Computed values

## LaTaN₃ (space group No. 1)
r²SCAN results
formation energy per atom: -1.36 eV per atom

## K₂CuRhBr₆ (space group No. 225)
r2SCAN+rVV10 results
energy offset between the first and second valence bands: 0.00 eV

## RhPdZnSn (space group No. 119)
r²SCAN results
imaginary part of the interband dielectric function at 0.5 eV: 37
imaginary part of the interband dielectric function at 0.75 eV: 18
imaginary part of the interband dielectric function at 1 eV: 12
imaginary part of the interband dielectric function at 1.25 eV: 9.2
imaginary part of the interband dielectric function at 1.5 eV: 8.4
imaginary part of the interband dielectric function at 2 eV: 9.1

## ScGeO (space group No. 129)
r²SCAN results
elastic modulus c11: 212 GPa
elastic modulus c12: 100 GPa
elastic modulus c13: 41.3 GPa
elastic modulus c33: 193 GPa
elastic modulus c44: 23.4 GPa
elastic modulus c66: 117 GPa

## Pd₃Te₄ (space group No. 227)
r2SCAN+rVV10 results
volume: 25.0 Å³ per atom

## IOF₃ (space group No. 19)
GW (G0W0@r2SCAN) results
calculated Eg^dir: 6.40 eV
quasiparticle weight at the valence band maximum: 0.79
quasiparticle renormalization factor Z at the CBM: 0.82
bandgap calculated with spin–orbit coupling (SOC): 6.02 eV
calculated min. direct gap (incl. SOC): 6.08 eV

## Cs₂PtICl₃ (space group No. 38)
r2SCAN+rVV10 results
formation energy per atom: -1.50 eV per atom

## BaLaInS₄ (space group No. 11)
r2SCAN+rVV10 results
remark: elastically unstable
D_calc: 4.49 g/cm3

## Cs₂FeTe₂ (space group No. 72)
r2SCAN+rVV10 results
hole mass along the a-axis: 19 m_0
hole eff. mass (c direction): 21 m_0

## Rh₇Sn₃B₂ (space group No. 65)
r²SCAN results
average net Bader charge per Rh atom: -0.36 e
average net Bader charge per Sn atom: 0.77 e
average net Bader charge per B atom: 0.11 e

## CaPd₂Ga₃ (space group No. 191)
r²SCAN results
hyperbolic spectral bandwidth Δ(ħω): 0.00 eV
average interband contribution to Im(ε) in the 800–2500 nm range: 49

## C₆H₈ClNO (space group No. 14)
r2SCAN+rVV10 results
conduction-band effective mass: 25.00 m_0

## MnCr₂TiO₆ (space group No. 146)
HSE06 results
max. abs. magnetic moment per Mn atom (within atomic spheres): 4.09 μB
max. abs. magnetic moment per Cr atom (within atomic spheres): 2.48 μB

## LiBaYBr6 (space group P-31c)
r2SCAN+rVV10 shifted to the HSE06 gap results
absorption threshold for vertical transitions at α = 1 μm⁻¹: 5.68 eV
calculated onset energy in excess of the band gap Eg: 0.08 eV
absorption threshold for vertical transitions at α = 10 μm⁻¹: 5.79 eV
direct absorption coefficient at 589 nm: 0.00 per μm
limiting efficiency of a 0.5-micrometre-thick solar cell based on the direct absorption spectrum: 0.0 %

## Gd₆CoCl₁₀ (space group No. 2)
r2SCAN+rVV10 results
average net Bader charge per Gd atom: 1.68 e
average net Bader charge per Co atom: -2.37 e
average net Bader charge per Cl atom: -0.77 e

## CaY₅Zn₆ (space group No. 65)
r²SCAN results
average QTAIM atomic volume of Ca: 14.5 Å³
average QTAIM atomic volume of Y: 17.8 Å³
average QTAIM atomic volume of Zn: 28.4 Å³

## SrMg₃GeN₄ (space group No. 88)
r²SCAN results
elastic modulus c11: 203 GPa
elastic modulus c12: 81.8 GPa
elastic modulus c13: 72.1 GPa
elastic modulus c33: 232 GPa
elastic modulus c44: 69.6 GPa
elastic modulus c66: 92.2 GPa

## ordered Sr₀.₈₇₅Ca₀.₁₂₅ (space group No. 225)
r²SCAN results
calculated energy gap: 0.00 eV

## TiRhSi (space group Pnma)
r²SCAN results
elastic modulus c44: 106 GPa
elastic modulus c55: 108 GPa
elastic modulus c66: 118 GPa

## Na3GaRh2O6 (space group C2/m)
r²SCAN results
me* at 2° from c: 2.0 m_0
me* along b: 2.2 m_0
electron mass in a direction 2° away from the perpendicular to the b–c plane: 2.8 m_0

## Co₄Ni (space group No. 71)
r²SCAN results
remark: metallic, and in good metals electrons carry most of the heat
Pugh ratio (K/G): 2.26
longitudinal speed of sound: 6.08 km/s
transverse acoustic velocity: 3.21 km/s
mean acoustic wave velocity: 3.59 km/s
characteristic Debye temperature Θ: 484 K
κL,min: 1.4 W/m-K

## C₁₄H₁₈BrNO₃ (space group No. 2)
r2SCAN+rVV10 results
N-site Vzz: -9.67 ×10²¹ V/m²
N quadrupolar asymmetry parameter ηQ: 0.28
abs(CQ) for N: 4.78 MHz
highest NQR transition frequency for N: 3.92 MHz
Br-site Vzz: 72.5 ×10²¹ V/m²
Br quadrupolar asymmetry parameter ηQ: 0.05

## KEuSiS₄ (space group No. 4)
r²SCAN results
G-modulus: 13.6 GPa
modulus of elasticity: 34.1 GPa
Poisson's ratio: 0.25
D_calc: 3.19 g/cm3
hydrostatic bulk modulus: 22.0 GPa
Ranganathan–Ostoja-Starzewski anisotropy index: 0.78
measured: KEuSiS4 (monoclinic): density 3.345 g/cm³ (170 K, calculated from X-ray cell, X-ray diffraction)

## Ba₂Rh₄InSn₃ (space group No. 115)
r²SCAN results
optical dielectric constant (real part, 633 nm): -2.1
imaginary relative permittivity (2nk) at 633 nm: 17

## Ag₂Au₃In₂ (space group No. 12)
r²SCAN results
dNN(Au–In): 2.88 Å
dNN(Ag–Au): 2.91 Å

## Zn₂Ni₃O₈ (space group No. 12)
r2SCAN+U results
average QTAIM atomic volume of Zn: 9.6 Å³
average QTAIM atomic volume of Ni: 6.6 Å³
average QTAIM atomic volume of O: 10.9 Å³

## LaCrSe₃ (space group No. 62)
r²SCAN results
elastic modulus c44: 46.7 GPa
elastic modulus c55: 39.3 GPa
elastic modulus c66: 56.9 GPa

## LaIr₄Ge₆ (space group No. 121)
r²SCAN results
formation energy per atom: -0.53 eV per atom

## PtRhTe₂ (space group No. 38)
r²SCAN results
Pt 5d contribution to N(EF) in states per eV per Pt atom: 0.31
Rh 4d contribution to N(EF) in states per eV per Rh atom: 0.62
Te 5s contribution to N(EF) in states per eV per Te atom: 0.030
Te 5p contribution to N(EF) in states per eV per Te atom: 0.41

## Nb₂NiRh (space group No. 123)
r²SCAN results
ρλ figure of merit along the worst transport axis: 7.12 ×10⁻¹⁶ Ω m²

## Ca₂SiO₃Cl₂ (space group No. 87)
r²SCAN results
dNN(Si–O): 1.60 Å
dNN(Ca–O): 2.31 Å
dNN(Ca–Cl): 2.79 Å

## Ca2Ag9Zn3 (space group C222)
r²SCAN results
Ca 3d contribution to N(EF) in states per eV per Ca atom: 0.56
Ag 4d contribution to N(EF) in states per eV per Ag atom: 0.036
Zn 3d contribution to N(EF) in states per eV per Zn atom: 0.007